DFT results

We ran r2SCAN on Y6GeSe3S2 (C2/m) and found that its reflectance at a wavelength of 450 nm is 23 %, its reflectance at a wavelength of 550 nm is 21 %, its reflectance at a wavelength of 633 nm is 20 % and its reflectance at a wavelength of 650 nm is 27 %.
When Ti3Zn (Pmmn, orthorhombic) is calculated with r2SCAN, the reflectance at a wavelength of 450 nm is 55 %, the reflectance at a wavelength of 550 nm is 57 %, the reflectance at a wavelength of 633 nm is 58 % and the reflectance at a wavelength of 650 nm is 58 %.
When FrH2I (Pmmn) is calculated with r2SCAN+rVV10, the heat of formation is -0.84 eV per atom.
We ran r2SCAN+U on K2FeF5·H2O (C2/c) and found that its H 1s orbital occupancy per atom is 0.3, its hydrogen 1s band centre (filled states only, valence band top at zero) is -6.75 eV, its F 2p orbital occupancy per atom is 5.7 and its fluorine 2p band centre (filled states only, valence band top at zero) is -1.95 eV.
When MnScInSe3 (Cmcm, orthorhombic) is calculated with r2SCAN+rVV10, the stiffness coefficient c11 is 69.3 GPa, the stiffness coefficient c12 is 15.3 GPa, the stiffness coefficient c13 is 22.2 GPa, the stiffness coefficient c22 is 36.2 GPa, the stiffness coefficient c23 is 21.3 GPa and the stiffness coefficient c33 is 93.1 GPa.
We ran r2SCAN on YbYGe2O7 (C2) and found that its hole effective mass at 11° from [10−1] is 27 m_0.
When Hf3ZrCN3 (Pm-3m) is calculated with r2SCAN, the C_abs/V of a small sphere in water (400–700 nm) is 51 μm²/μm³ and the C_abs/V of a small sphere in water (700–1350 nm) is 1.5 μm²/μm³.
We ran r2SCAN on ScRhPtSn (F-43m, cubic) and found that its mean Bader atomic volume of scandium is 9.9 Å³, its mean Bader atomic volume of rhodium is 19.3 Å³, its mean Bader atomic volume of platinum is 22.1 Å³ and its mean Bader atomic volume of tin is 16.9 Å³.